We ran DFT-r2SCAN on Al on the Si site at the (112)[11̄0] symmetric tilt grain boundary in C11b WSi₂ (one segregated atom for every 0.82 nm² of boundary) (remark: not checked against measurements) and found that its solute segregation energy to the energetically preferred site from a substitutional site in bulk WSi₂ (negative if bound) is -0.09 eV.

We ran DFT-r2SCAN on substitutional Al on Si sites at the WSi₂(110)/TiN(111) interface (tetragonal WSi₂, Ti-terminated TiN) (substitution at the most open Si site, coverage one solute per 0.71 nm², 4 and 9 surface cells matched, relative rotation 0.2°, TiN strained 1.2% and 0.4%) (remark: not checked against measurements; an idealized interface, with no sites tried inside the TiN) and found that its bulk-to-segregation-site energy difference for the solute, substitutional in bulk WSi₂ as reference (negative = exothermic segregation) is 0.07 eV.